Simulation summary

Task: estimate the PET-OMat-S (machine-learned potential) result for Sr₂LiAgIn₄Sn₂ (space group Aem2, No. 39) (superlattice period 2 + 2).
Answer: shear modulus (Hill average) 18.00 GPa, Young's modulus (Hill average) 46.04 GPa, Poisson's ratio (Hill average) 0.279, longitudinal speed of sound in a polycrystal 3.142 km/s, transverse speed of sound in a polycrystal 1.739 km/s and elastic Debye temperature 191.0 K

Task: estimate the PET-OMat-S (machine-learned potential) result for WFe₃ (space group Cmcm, No. 63).
Answer: shear modulus (Hill average) 68.86 GPa, Young's modulus (Hill average) 184.7 GPa, highest zone-centre vibration of the computed cell 271.4 cm⁻¹, Poisson's ratio (Hill average) 0.341, longitudinal speed of sound in a polycrystal 4.942 km/s and transverse speed of sound in a polycrystal 2.425 km/s

Q: What does MACE-MPA-0 (machine-learned potential) give for FeCo₂Pt₂Pd₃ (space group I4mm, No. 107) (superlattice period 1 + 1)?
A: The shear modulus (Hill average) is 80.28 GPa, the Young's modulus (Hill average) is 212.4 GPa, the highest zone-centre vibration of the computed cell is 206.6 cm⁻¹, the Poisson's ratio (Hill average) is 0.323, the longitudinal speed of sound in a polycrystal is 4.863 km/s and the transverse speed of sound in a polycrystal is 2.487 km/s.

Q: What does PET-MAD-S 1.6 (machine-learned potential) give for La₂ZnCdSi₂ (space group Pc, No. 7) (superlattice period 2 + 2)?
A: The shear modulus (Hill average) is 33.34 GPa, the Young's modulus (Hill average) is 85.57 GPa, the Poisson's ratio (Hill average) is 0.283, the longitudinal speed of sound in a polycrystal is 4.314 km/s, the transverse speed of sound in a polycrystal is 2.372 km/s and the elastic Debye temperature is 273.2 K.

Q: What does DFT-PBEsol give for CaPbCu4O6 (space group P21/m) (2 + 2 superlattice)?
A: The shear modulus (Hill average) is 23.30 GPa, the Young's modulus (Hill average) is 62.75 GPa, the Poisson's ratio (Hill average) is 0.347, the longitudinal speed of sound in a polycrystal is 3.954 km/s, the transverse speed of sound in a polycrystal is 1.916 km/s and the elastic Debye temperature is 272.4 K.

Q: What does DFT-PBEsol give for zinc-blende ZnSe (space group F-43m)?
A: The shear modulus (Hill average) is 28.82 GPa, the Young's modulus (Hill average) is 75.39 GPa, the elastic constant C11 is 89.38 GPa, the elastic constant C12 is 53.51 GPa, the elastic constant C44 is 39.61 GPa and the Poisson's ratio (Hill average) is 0.308.
In the lab, it shows a shear modulus of 29.1 GPa, a Young's modulus of 70.97 GPa, a C11 of 89.5 GPa (cubic, single crystal, 300 K, ultrasonic), a C12 of 48.8 GPa (298 K), a C44 of 44.1 GPa (298 K) and a Poisson's ratio of 0.28 (sphalerite, CVD material).

Task: estimate the PET-OMat-S (machine-learned potential) result for TiRhNi4 (space group F-43m).
Answer: shear modulus (Hill average) 94.14 GPa, Young's modulus (Hill average) 243.8 GPa, elastic constant C11 316.6 GPa, elastic constant C12 138.8 GPa, elastic constant C44 97.80 GPa and highest zone-centre vibration of the computed cell 421.1 cm⁻¹

Task: estimate the SevenNet-l3i5 (machine-learned potential) result for Ni₈N (space group Fm3̄m, No. 225).
Answer: shear modulus (Hill average) 62.60 GPa, Young's modulus (Hill average) 173.8 GPa, elastic constant C11 340.7 GPa, elastic constant C12 218.4 GPa, elastic constant C44 63.59 GPa and highest zone-centre vibration of the computed cell 625.0 cm⁻¹

Q: What does MACE-MPA-0 (machine-learned potential) give for TaNbNi₃ (space group P4mm, No. 99) (superlattice period 1 + 1)?
A: The shear modulus (Hill average) is 71.00 GPa, the Young's modulus (Hill average) is 187.2 GPa, the highest zone-centre vibration of the computed cell is 217.1 cm⁻¹ and the Poisson's ratio (Hill average) is 0.318.

Task: estimate the PET-OMAD-S (machine-learned potential) result for Ti₂HfTaC₂N₂ (space group Cm, No. 8) (superlattice period 1 + 1).
Answer: shear modulus (Hill average) 167.7 GPa, Young's modulus (Hill average) 414.7 GPa, highest zone-centre vibration of the computed cell 685.9 cm⁻¹, Poisson's ratio (Hill average) 0.237, longitudinal speed of sound in a polycrystal 6.944 km/s and transverse speed of sound in a polycrystal 4.078 km/s

Q: What does MACE-MPA-0 (machine-learned potential) give for LuScMn₂Ru₂Si₂Ge₂ (space group P2, No. 3) (superlattice period 2 + 2)?
A: The shear modulus (Hill average) is 54.29 GPa, the Young's modulus (Hill average) is 143.7 GPa, the Poisson's ratio (Hill average) is 0.324, the longitudinal speed of sound in a polycrystal is 5.268 km/s, the transverse speed of sound in a polycrystal is 2.689 km/s and the elastic Debye temperature is 354.4 K.

Q: What does PET-OMAD-S (machine-learned potential) give for AgIn₃SbAsSe₂ (space group Pm, No. 6) (superlattice period 2 + 2)?
A: The shear modulus (Hill average) is 17.13 GPa, the Young's modulus (Hill average) is 45.97 GPa, the Poisson's ratio (Hill average) is 0.342, the longitudinal speed of sound in a polycrystal is 3.530 km/s, the transverse speed of sound in a polycrystal is 1.731 km/s and the elastic Debye temperature is 187.7 K.